{"compound": "surface reaction CH3CH2I* → CH2CH2I* + H* on the (111) face of iridium at an initial methylcyclopentadienyl (MeCp) coverage of 1.9 nm⁻²", "system": "1.61 nm² of surface per periodic cell", "method": "r2SCAN+rVV10//rev-vdW-DF2", "remark": "the same calculation in rev-vdW-DF2 missed its lab check on clean surfaces' barriers; any barrier to entering the layer is left out; further bonds break past the saddle", "energy of the transition state relative to the gas-phase reactant [eV]": -0.77}
{"compound": "elementary step HCOOH* → COOH* + H* on CH2CHCH2-covered Mo(321) with 2.7 preadsorbed CH2CHCH2 per nm²", "system": "1.11 nm² of surface per periodic cell", "method": "optB88-vdW//rev-vdW-DF2", "remark": "the same calculation in rev-vdW-DF2 missed its lab check on clean surfaces' barriers; the barrier may be too high, as the path starts above the reactants' lowest state; any barrier to entering the layer is left out", "energy of the transition state relative to the gas-phase reactant [eV]": -1.03}
{"compound": "elementary step HCHO* → CH2* + O* on C2H5-covered Ru(0001) with 5.9 preadsorbed C2H5 per nm²", "system": "1.02 nm² of surface per periodic cell", "method": "RPBE//rev-vdW-DF2", "remark": "any barrier to entering the layer is left out", "energy of the transition state relative to the gas-phase reactant [eV]": 1.10}
{"compound": "the reaction Mo(CO)6* → Mo(CO)5* + CO* on Si-terminated tetragonal MoSi2(112) precovered with 4.8 H per nm²", "system": "1.65 nm² cell", "method": "RPBE//rev-vdW-DF2", "remark": "any barrier to entering the layer is left out", "energy of the transition state relative to the gas-phase reactant [eV]": 1.83}
{"compound": "reaction Rh(C2H4)2(acac)* → Rh(C2H4)(acac)* + C2H4* on Rh(111) precovered with 11.4 Al per nm²", "system": "1.57 nm² cell, acac: acetylacetonate", "method": "rev-vdW-DF2", "remark": "this method missed its lab check on clean surfaces' barriers; the layer has a lower arrangement that the search missed; the barrier may be far too high, as the path may not begin at the reactant's lowest pose; the surface itself rearranges; the search may have missed a lower arrangement of the layer", "energy of the transition state relative to the gas-phase reactant [eV]": -3.47}
{"compound": "the reaction AlH3(N(CH3)3)* → AlH3* + N(CH3)3* on Al-terminated γ-TiAl(110) precovered with 8.8 Cl per nm²", "system": "1.37 nm² cell", "method": "rev-vdW-DF2", "remark": "this method missed its lab check on clean surfaces' barriers; the layer has a lower arrangement that the search missed; the surface itself rearranges; counts from the reactant's rearranged layer; the search may have missed a lower arrangement of the layer; may include a further rebuilding of the surface; the layer is metastable; only an estimate, as no saddle converged", "energy of the transition state relative to the gas-phase reactant [eV]": -0.83, "energy of the transition state less that on the clean surface, both relative to the gas [eV]": 0.06}
{"compound": "reaction H2* → 2 H* on Si-terminated Mo3Si(110) precovered with 17.7 H per nm²", "system": "1.35 nm² of surface per periodic cell", "method": "r2SCAN+rVV10//rev-vdW-DF2", "remark": "the same calculation in rev-vdW-DF2 missed its lab check on clean surfaces' barriers; the layer rearranges into a higher form than its reference, and a lower one may exist; the search may have missed a lower arrangement of the layer", "energy of the transition state relative to the gas-phase reactant [eV]": 0.16, "energy of the transition state less that on the clean surface, both relative to the gas [eV]": 0.35}
{"compound": "N(CH3)2 elimination from Al(N(CH3)2)3* to Al(N(CH3)2)2* + N(CH3)2* on Al-terminated RuAl(100) with an Cl precoverage of 5.0 per nm²", "system": "1.61 nm² of surface per periodic cell", "method": "RPBE//rev-vdW-DF2", "remark": "the layer rearranges into a higher form than its reference, and a lower one may exist; any barrier to entering the layer is left out", "energy of the transition state relative to the gas-phase reactant [eV]": 0.69}
{"compound": "splitting of surface-bound RhF6 into surface-bound RhF5 and F on the Al/Rh-terminated (110) face of RhAl already carrying 3.0 CH3CH(CH2)CH3 adsorbates per square nanometer", "system": "1.01 nm² of surface per periodic cell", "method": "rev-vdW-DF2", "remark": "this method missed its lab check on clean surfaces' barriers; further bonds break past the saddle", "energy of the transition state relative to the gas-phase reactant [eV]": -7.64}
{"compound": "the reaction SiH3N(CH3)2* → SiH2N(CH3)2* + H* on Co/Si-terminated CoSi(100) precovered with 3.4 CH2CHCH2 per nm²", "system": "1.17 nm² cell", "method": "r2SCAN+rVV10//rev-vdW-DF2", "remark": "the same calculation in rev-vdW-DF2 missed its lab check on clean surfaces' barriers; the barrier may be too high, as the path starts above the reactants' lowest state; the layer rearranges into a higher form than its reference, and a lower one may exist; the slab's lower magnetic state isn't used", "energy of the transition state relative to the gas-phase reactant [eV]": -0.75, "energy of the transition state less that on the clean surface, both relative to the gas [eV]": 1.50}
{"compound": "the reaction SiH3N(CH3)2* → SiH2N(CH3)2* + H* on Ru/Si-terminated CsCl-type RuSi(110) precovered with 7.2 Cl per nm²", "system": "0.97 nm² cell", "method": "optB88-vdW//rev-vdW-DF2", "remark": "the same calculation in rev-vdW-DF2 missed its lab check on clean surfaces' barriers; the barrier may be too high, as the path starts above the reactants' lowest state; the surface itself rearranges; the layer rearranges into a higher form than its reference, and a lower one may exist", "energy of the transition state relative to the gas-phase reactant [eV]": -0.58, "energy of the transition state less that on the clean surface, both relative to the gas [eV]": 1.26}
{"compound": "surface reaction CH2CCH2_ads → CH2CCH_ads + H_ads on single-crystal Co(0001)", "method": "r2SCAN+rVV10//rev-vdW-DF2", "remark": "the same calculation in rev-vdW-DF2 missed its lab check; the saddle is mainly another motion than the bond's breaking", "energy of the transition state relative to the gas-phase reactant [eV]": -1.64}